Calculations on an ordered monolayer of the thiol C6H6S (R-SH → RS* + H*, R = phenyl, H* on a surface anion) on bare tetragonal SrTiO3(001), TiO2-ended (packing density 3.3 molecules/nm², 1 per supercell) with rev-vdW-DF2 (remark: this kind of calculation missed its lab check; such changes were mostly too negative) yield a change in work function on coating (the step in the vacuum level, with no band bending) of -0.01 eV.
Calculations on an ordered monolayer of the carboxylic acid C7H5F9O2 (R-COOH → RCOO* + ½ H2, R = 1H,1H,2H,2H-perfluorohexyl) on pristine Ta(110) (packing density 3.72 molecules/nm², 2 per supercell) with BEEF-vdW on rev-vdW-DF2 geometries (remark: this kind of calculation missed its lab check; such changes were mostly too negative; a carboxylate has bent over, and binds through its carbon too) yield a change in work function on coating of 0.74 eV.